Relaxed structures from a DFT study of an ordered monolayer of the sulfonic acid C10H5F17O3S (R-SO3H → RSO3* + H*, R = 1H,1H,2H,2H-perfluorodecyl, H* on a surface anion) on bare anatase TiO2(101)

They can include metastable forms, forms that only their symmetry keeps from distorting, and reference structures, such as a clean host or a free molecule. Many lattices were held, and may come from another functional. Learned potentials proposed many of the starting structures, and made any amorphous part.

A slab (20 C, 34 F, 10 H, 86 O, 2 S and 40 Ti atoms), relaxed in rev-vdW-DF2 with the first 30 atoms held:
192
Lattice="-7.5501 -10.2475 0 5.6626 -5.1237 0 0 0 48" pbc="T T F"
O -1.89 -13.846 1
O -3.777 -8.722 1
O -0.002 -8.722 1
O -1.89 -3.598 1
O 1.886 -3.598 1
O -3.777 -11.744 1.66
O -0.002 -11.744 1.66
O -1.889 -6.62 1.66
O 1.886 -6.62 1.66
O -0.002 -1.496 1.66
Ti -1.889 -12.252 1.878
Ti -3.776 -7.128 1.878
Ti -0.001 -7.128 1.878
Ti 3.774 -7.128 1.878
Ti 1.886 -2.004 1.878
Ti -1.89 -15.026 2.408
O -5.664 -10.288 2.402
O -1.889 -10.288 2.402
Ti -3.777 -9.903 2.408
Ti -0.002 -9.903 2.408
O -3.777 -5.164 2.402
O -0.002 -5.164 2.402
O 3.773 -5.164 2.402
Ti -1.89 -4.779 2.408
Ti 1.885 -4.779 2.408
O -1.889 -13.2 3.378
O -3.776 -8.077 3.378
O -0.002 -8.077 3.378
O -1.889 -2.953 3.378
O 1.886 -2.953 3.378
O -3.773 -10.338 4.481
O -0.002 -10.341 4.481
O -1.892 -5.215 4.478
O 1.887 -5.208 4.47
O -0.001 -0.092 4.484
Ti -1.882 -13.726 5.335
Ti -3.776 -8.587 5.317
Ti -0.007 -8.604 5.332
Ti -1.884 -3.479 5.33
Ti 1.883 -3.449 5.321
O -3.775 -13.297 5.389
O -5.662 -8.181 5.396
O -1.891 -8.181 5.394
O 1.887 -8.179 5.39
O 0 -3.052 5.394
O -5.664 -11.805 5.981
O -1.886 -11.809 5.995
O -3.776 -6.683 5.981
O -0.002 -6.682 5.973
O 3.776 -6.682 5.985
Ti 1.885 -6.312 6.023
Ti -3.769 -11.441 6.059
Ti 0.001 -11.43 6.076
Ti -1.886 -6.308 6.07
Ti -0.007 -1.18 6.08
O -1.891 -14.745 6.895
O -3.774 -9.618 6.89
O -0.01 -9.625 6.89
O -1.874 -4.502 6.886
O 1.89 -4.487 6.883
O -3.793 -11.834 8.034
O 0.01 -11.836 8.05
O -1.893 -6.713 8.04
O 1.882 -6.693 7.996
O 0.022 -1.58 8.055
Ti -3.776 -10.003 8.799
Ti 1.88 -4.862 8.797
Ti -1.87 -15.167 8.866
Ti -0.014 -10.055 8.858
O -5.656 -9.63 8.943
O -1.893 -9.642 8.943
O 1.89 -9.645 8.898
Ti -1.876 -4.931 8.852
O 0.008 -4.511 8.942
O 3.776 -4.508 8.927
O -1.883 -13.264 9.508
O 0.003 -8.147 9.489
Ti 1.888 -7.784 9.514
O -1.886 -3.023 9.493
Ti -3.758 -12.905 9.619
O -3.771 -8.161 9.586
O 1.887 -3.042 9.588
Ti -5.658 -7.752 9.68
Ti -1.877 -7.757 9.667
Ti -0.014 -2.625 9.679
O -3.781 -11.09 10.396
O 0.016 -11.075 10.441
O -1.887 -5.952 10.43
O 1.909 -5.984 10.382
O -0.01 -0.821 10.45
O 1.878 -8.19 11.506
O -3.674 -13.272 11.613
O -5.767 -8.168 11.611
O -1.773 -8.162 11.594
O -0.106 -3.03 11.605
Ti -3.77 -11.302 12.282
Ti 1.862 -6.217 12.264
O -3.772 -5.921 12.443
Ti -0.029 -11.481 12.483
O -5.665 -11.076 12.488
O -1.864 -11.033 12.469
Ti -1.863 -6.357 12.472
O 0.004 -5.952 12.476
O 3.766 -5.898 12.535
Ti 0.014 -1.206 12.498
O -3.767 -9.477 12.818
O 1.873 -4.383 12.821
Ti 1.887 -9.171 12.988
Ti -5.67 -9.119 13.244
Ti -1.863 -9.117 13.223
Ti -0.032 -3.978 13.226
Ti 3.756 -4.023 13.151
O -1.891 -14.739 13.342
O 0.029 -9.616 13.326
O -1.9 -4.492 13.293
O -3.705 -12.469 13.935
O 1.905 -7.483 13.907
O 0.023 -12.56 13.979
O -1.892 -7.423 13.959
O -0.002 -2.307 13.975
H -3.808 -12.243 14.879
H 1.968 -7.161 14.857
O -4.968 -9.889 15.098
O -2.488 -9.81 15.1
O 0.58 -4.727 15.098
O 3.041 -4.361 15.196
H -4.101 -7.433 15.643
S -3.733 -9.717 15.932
S 1.835 -4.913 15.886
F -2.648 -5.389 16.172
O 2.017 -6.305 16.28
H -1.674 -7.778 16.446
C -3.825 -8.031 16.526
H 0.183 -2.518 16.556
H 1.875 -1.945 16.584
O -3.695 -10.66 17.024
C -2.506 -7.57 17.139
C 1.124 -2.537 17.129
H -4.667 -8.026 17.236
F -6.598 -9.963 17.399
C -2.455 -6.07 17.359
C 1.595 -3.973 17.375
F 0.961 -10.502 17.774
F -1.187 -5.745 17.811
H 0.843 -4.553 17.928
H 2.552 -4.021 17.914
F 3.078 -8.444 18
H -2.301 -8.072 18.096
F 4.665 -5.656 18.057
C -3.48 -5.496 18.393
C 0.326 -0.416 18.395
C 0.899 -1.875 18.477
F 0.643 -7.859 18.745
F -3.056 -13.411 18.813
C 2.586 -9.233 18.997
F -0.997 -12.676 19.129
F -5.477 -12.111 19.197
F -0.004 -2.606 19.224
F -3.606 -6.396 19.418
C -1.978 -13.479 19.643
C -7.088 -9.831 19.711
C 1.408 -8.471 19.699
F -2.097 -4.327 19.925
F -3.054 -10.906 19.987
F -5.767 -9.722 20.032
F 2.912 -6.681 20.174
F 0.654 -5.421 20.192
F 0.64 -9.38 20.364
C 1.888 -7.392 20.729
F -0.188 -0.267 20.701
C -2.397 -12.94 21.058
C -2.499 -11.378 21.138
C 0.764 -6.381 21.159
F -1.233 -10.879 21.254
F -0.429 -7.038 21.256
F -3.608 -13.484 21.375
F -3.359 -8.615 21.475
F 2.342 -8.034 21.844
F -1.469 -13.348 21.975
F 0.545 -3.394 21.982
F -4.654 -11.121 22.144
C -3.335 -10.858 22.354
C 1.06 -5.681 22.529
C -3.187 -9.32 22.619
F 2.376 -5.315 22.564
F -1.108 -4.679 22.667
C 0.208 -4.402 22.812
F -1.971 -9.033 23.129
F -2.929 -11.511 23.485
F -4.13 -8.938 23.508
F 0.814 -6.567 23.535
F 0.432 -4.005 24.084

A slab (20 C, 34 F, 10 H, 86 O, 2 S and 40 Ti atoms), relaxed in rev-vdW-DF2 with the first 30 atoms held:
192
Lattice="-9.4376 5.1237 0 0 -10.2475 0 0 0 48" pbc="T T F"
O -0.002 -8.722 1
O -5.665 -3.598 1
O -1.889 -3.598 1
O -7.552 1.525 1
O -3.777 1.525 1
O -5.664 -6.62 1.66
O -1.889 -6.62 1.66
O -7.552 -1.497 1.66
O -3.777 -1.497 1.66
O -0.002 -1.496 1.66
Ti -3.776 -7.128 1.879
Ti -0.001 -7.128 1.879
Ti -5.664 -2.004 1.879
Ti -1.889 -2.004 1.879
Ti -7.551 3.12 1.879
Ti -0.002 -9.903 2.408
O -7.552 -5.164 2.402
O -3.777 -5.164 2.402
O -0.002 -5.164 2.402
Ti -5.665 -4.779 2.408
Ti -1.89 -4.779 2.408
O -5.664 -0.04 2.402
O -1.889 -0.041 2.402
Ti -7.552 0.345 2.408
Ti -3.777 0.345 2.408
O -3.776 -8.077 3.378
O -0.001 -8.077 3.378
O -5.664 -2.953 3.378
O -1.889 -2.953 3.378
O -7.552 2.171 3.378
O -5.667 -5.217 4.485
O -1.888 -5.212 4.477
O -7.552 -0.086 4.476
O -3.776 -0.089 4.477
O -9.436 5.03 4.485
Ti -9.432 -3.481 5.334
Ti -5.669 -3.481 5.334
Ti -1.883 -3.463 5.317
Ti -7.55 1.661 5.339
Ti -3.781 1.662 5.317
O -1.889 -8.179 5.392
O -7.551 -3.055 5.394
O -3.775 -3.055 5.391
O -0.001 -3.051 5.395
O -5.663 2.073 5.393
O -3.776 -6.682 5.983
O 0.001 -6.682 5.98
O -5.665 -1.558 5.98
O -1.888 -1.557 5.981
Ti -7.551 -1.172 6.048
O -7.551 3.563 6.004
Ti -5.662 -6.304 6.082
Ti -1.883 -6.319 6.053
Ti -3.781 -1.194 6.051
Ti -0.003 -1.181 6.082
O 0.001 -9.625 6.896
O -5.665 -4.499 6.895
O -1.881 -4.493 6.886
O -7.549 0.629 6.889
O -3.783 0.63 6.885
O -1.894 -6.707 8.024
O -7.548 -1.57 8.024
O -3.771 -1.584 8.026
O -5.655 -6.709 8.056
O -0.012 -1.587 8.058
Ti -1.873 -4.879 8.796
Ti -3.789 0.241 8.796
Ti -9.428 -4.927 8.865
Ti -5.674 -4.925 8.866
O -7.551 -4.526 8.941
O -3.77 -4.506 8.919
O -0.003 -4.502 8.939
Ti -7.551 0.231 8.869
O -5.66 0.619 8.946
O -1.893 0.619 8.918
O -9.432 -3.021 9.499
O -5.67 -3.021 9.506
O -7.552 2.11 9.517
O -3.777 -8.16 9.584
Ti -1.878 -7.783 9.6
O -1.886 -3.038 9.585
Ti -3.785 -2.663 9.604
Ti -7.552 -2.604 9.586
Ti -9.436 2.501 9.687
Ti -5.664 2.501 9.682
O -1.896 -5.96 10.389
O -5.643 -5.948 10.449
O -7.559 -0.838 10.426
O -3.757 -0.839 10.387
O -0.02 -0.826 10.452
O -1.781 -8.146 11.58
O -7.555 -3.051 11.552
O -3.876 -3.023 11.583
O -9.335 2.086 11.629
O -5.78 2.091 11.616
Ti -1.838 -6.219 12.272
Ti -3.824 -1.095 12.268
Ti -5.678 -6.337 12.498
O -7.551 -5.919 12.483
O -3.777 -5.907 12.48
Ti -7.553 -1.197 12.512
O -9.422 -0.795 12.482
O -5.686 -0.794 12.452
O -1.89 -0.786 12.493
Ti -9.425 3.916 12.5
O -1.878 -4.376 12.849
O -3.786 0.757 12.814
Ti -1.899 -9.164 13.121
Ti -7.554 -3.974 13.079
Ti -3.777 -4.049 13.127
Ti -5.676 1.151 13.236
O -9.433 -4.48 13.31
O -5.672 -4.484 13.312
Ti -0.002 -3.96 13.258
O -7.555 0.625 13.383
O -1.875 -7.379 13.909
O -7.545 -2.354 13.948
O -3.796 -2.254 13.909
O -0.009 -2.285 13.989
O -5.638 2.825 13.983
H -1.936 -7.133 14.874
H -3.738 -2.013 14.872
O -3.211 -4.547 15.12
O -5.004 0.372 15.094
O -2.518 0.606 15.136
O -0.72 -4.63 15.212
S -1.996 -4.912 15.914
S -3.746 0.213 15.878
O -2.074 -6.295 16.381
O -3.642 -1.14 16.418
H -4.019 -7.891 16.725
H -1.833 -2.826 16.985
C -3.911 1.376 17.216
C -2.046 -3.844 17.345
H -4.183 -3.476 17.368
H -5.968 0.702 17.421
H -2.966 1.36 17.779
H -1.229 -4.189 17.998
C -3.422 -3.949 18.005
C -5.126 1.001 18.066
F -5.998 3.213 18.068
H -3.701 -5.003 18.16
H -4.89 0.162 18.734
C -5.599 2.181 18.893
F -7.821 1.36 19.017
F -5.723 -2.624 19.154
F -3.021 -1.962 19.277
C -3.443 -3.273 19.363
F -4.58 -7.575 19.687
C -6.787 1.784 19.822
F -5.251 -4.616 20.031
C -4.871 -3.303 19.994
F -7.569 4.022 20.1
F -2.585 -3.919 20.231
F -0.286 -2.347 20.626
F -6.358 0.728 20.578
C -7.346 2.871 20.793
F -7.219 -1.723 21.301
C -5.029 -2.691 21.426
F -4.572 -1.404 21.401
C -8.707 2.446 21.476
F -7.075 -3.893 21.715
F -8.723 1.096 21.668
F -6.406 3.107 21.754
C -6.508 -2.681 21.965
F -4.264 -3.417 22.294
F -1.785 -1.28 22.623
F -8.648 4.469 22.718
C -8.953 3.146 22.856
F -1.41 -3.379 23.249
F -8.951 -2.895 23.373
C -0.988 -2.088 23.384
C -6.611 -2.398 23.506
F -8.356 -0.774 23.643
F -5.803 -1.341 23.812
F -8.121 2.584 23.782
C -8.066 -2.061 23.993
F -6.176 -3.504 24.179
F -3.14 -0.329 24.75
C -1.144 -1.669 24.887
F -3.385 -2.497 25.059
F -0.45 -0.513 25.108
C -2.617 -1.421 25.346
F -1.211 -7.216 25.417
C -8.254 -2.205 25.541
F -0.631 -2.652 25.677
F -8.241 -3.525 25.872
F -0.15 -5.379 26
C -0.148 -6.724 26.095
F -7.219 -1.575 26.175
F -2.626 -1.225 26.683
F -0.268 -7.065 27.397

A slab (20 C, 34 F, 10 H, 86 O, 2 S and 40 Ti atoms), relaxed in rev-vdW-DF2 with the first 30 atoms held:
192
Lattice="-7.5501 -10.2475 0 5.6626 -5.1237 0 0 0 48" pbc="T T F"
O -1.89 -13.846 1
O -3.777 -8.722 1
O -0.002 -8.722 1
O -1.89 -3.598 1
O 1.886 -3.598 1
O -3.777 -11.744 1.66
O -0.002 -11.744 1.66
O -1.889 -6.62 1.66
O 1.886 -6.62 1.66
O -0.002 -1.496 1.66
Ti -1.889 -12.252 1.878
Ti -3.776 -7.128 1.878
Ti -0.001 -7.128 1.878
Ti 3.774 -7.128 1.878
Ti 1.886 -2.004 1.878
Ti -1.89 -15.026 2.408
O -5.664 -10.288 2.402
O -1.889 -10.288 2.402
Ti -3.777 -9.903 2.408
Ti -0.002 -9.903 2.408
O -3.777 -5.164 2.402
O -0.002 -5.164 2.402
O 3.773 -5.164 2.402
Ti -1.89 -4.779 2.408
Ti 1.885 -4.779 2.408
O -1.889 -13.2 3.378
O -3.776 -8.077 3.378
O -0.002 -8.077 3.378
O -1.889 -2.953 3.378
O 1.886 -2.953 3.378
O -3.774 -10.334 4.472
O -0.001 -10.34 4.484
O -1.89 -5.214 4.48
O 1.888 -5.212 4.471
O -0.001 -0.095 4.485
Ti -1.882 -13.736 5.334
Ti -3.777 -8.574 5.322
Ti -0.003 -8.604 5.333
Ti -1.885 -3.477 5.329
Ti 1.882 -3.456 5.326
O -3.774 -13.302 5.388
O -5.663 -8.18 5.396
O -1.889 -8.177 5.393
O 1.887 -8.18 5.392
O -0.001 -3.057 5.396
O -5.664 -11.809 5.979
O -1.887 -11.808 5.987
Ti -3.768 -11.434 6.027
O -3.776 -6.683 5.981
O 0 -6.682 5.982
O 3.775 -6.683 5.985
Ti 1.887 -6.31 6.03
Ti -0.006 -11.431 6.079
Ti -1.883 -6.309 6.073
Ti -0.005 -1.187 6.09
O -1.88 -14.752 6.896
O -3.775 -9.618 6.885
O -0.01 -9.624 6.893
O -1.878 -4.497 6.892
O 1.883 -4.496 6.885
O -3.782 -11.83 8.005
O 0.014 -11.835 8.049
O -1.898 -6.711 8.035
O 1.893 -6.703 8.013
O 0.005 -1.596 8.059
Ti -3.78 -9.993 8.801
Ti -1.883 -4.926 8.845
Ti 1.876 -4.882 8.816
Ti -1.867 -15.201 8.866
Ti -0.01 -10.053 8.858
O -5.657 -9.645 8.943
O -1.893 -9.646 8.938
O 1.888 -9.634 8.913
O 3.782 -4.527 8.912
O 0.001 -4.529 8.956
O -1.882 -13.274 9.499
Ti -3.755 -12.907 9.53
O 0.001 -8.144 9.494
Ti 1.889 -7.77 9.547
O 1.891 -3.041 9.533
O -3.778 -8.168 9.571
O -1.883 -3.034 9.553
Ti -5.671 -7.756 9.682
Ti -1.877 -7.765 9.661
Ti -0.006 -2.648 9.716
O -3.779 -11.115 10.393
O -0.005 -11.083 10.442
O -1.915 -5.965 10.42
O 1.915 -5.967 10.413
O 0.016 -0.842 10.456
O -3.731 -13.321 11.531
O 1.833 -8.178 11.535
O -5.757 -8.183 11.61
O -1.802 -8.176 11.58
O 0.025 -3.071 11.633
Ti -3.769 -11.343 12.279
Ti 1.854 -6.24 12.331
Ti -1.878 -6.339 12.427
O 0.005 -5.926 12.415
Ti -0.044 -11.492 12.483
O -5.65 -11.115 12.526
O -1.897 -11.093 12.507
O -3.793 -5.923 12.455
O 3.793 -5.933 12.453
Ti 0.046 -1.272 12.506
O -3.771 -9.515 12.818
Ti 1.858 -9.168 13.011
Ti 3.823 -4.058 13.005
Ti -1.879 -9.1 13.232
O -1.929 -4.466 13.187
O 1.921 -4.513 13.218
O -1.876 -14.765 13.327
O -0.008 -9.621 13.301
Ti -5.653 -9.124 13.257
Ti -0.039 -4.027 13.326
O 1.887 -7.476 13.936
O -1.874 -7.407 13.925
O -3.766 -12.641 13.965
O 0.016 -12.565 13.972
O -0.012 -2.333 14.01
H 1.88 -6.991 14.839
H -3.696 -12.336 14.909
O -4.968 -9.787 15.128
O -2.488 -9.786 15.118
O -0.096 -4.887 15.11
H -3.643 -7.45 15.499
S -3.726 -10.043 15.92
O 1.891 -5.984 16.023
F 1.319 -10.408 16.087
H 1.66 -3.174 16.318
S 0.638 -5.293 16.372
O -3.722 -11.379 16.489
C -3.476 -7.414 16.587
H -2.435 -7.088 16.731
H -0.877 -2.875 16.863
F 0.591 -0.816 16.897
C -4.418 -6.309 17.031
F -0.056 -11.875 17.051
C 1.124 -3.734 17.102
C -3.724 -8.798 17.213
O -0.255 -5.985 17.264
C -0.092 -2.968 17.632
H -4.707 -8.896 17.696
H -2.939 -9.099 17.922
F 1.231 -8.48 17.91
H 1.829 -3.986 17.906
C 0.329 -1.564 18.025
F 3.892 -5.574 18.079
C -4.096 -5.654 18.413
F -2.765 -5.348 18.439
F -0.557 -9.691 18.46
H -0.518 -3.487 18.503
F -1.234 -14.195 18.676
C 0.768 -9.468 18.729
F 1.498 -1.597 18.769
C 4.949 -5.908 18.883
F -3.604 -13.17 18.959
F -4.342 -6.588 19.39
C -2.038 -14.858 19.563
F -0.835 -7.375 19.7
F 1.258 -6.614 19.883
F -1.171 -1.613 19.875
C -3.148 -13.859 20.044
C 0.886 -8.952 20.207
F -3.498 -10.785 20.253
C 0.337 -7.489 20.387
F -6.95 -10.105 20.639
F 2.198 -8.975 20.583
F 3.369 -4.327 20.582
F -1.42 -12.36 20.712
F 0.179 -9.787 21.024
F -0.755 -4.996 20.964
C -2.636 -12.834 21.118
C -3.598 -11.611 21.339
F -4.88 -12.069 21.434
F -3.781 -8.599 21.717
C 0.055 -7.08 21.872
C -0.126 -5.527 22.057
F 1.103 -4.952 22.175
F -2.487 -13.487 22.306
F -1.087 -7.703 22.288
C -3.278 -10.785 22.632
F -1.938 -10.526 22.668
F 1.089 -7.492 22.66
C -4.03 -9.418 22.763
F -5.362 -9.623 22.852
F -2.269 -5.435 23.144
C -0.966 -5.128 23.313
F -0.861 -3.795 23.503
F -3.616 -11.524 23.727
F -3.607 -8.81 23.894
F -0.498 -5.765 24.412
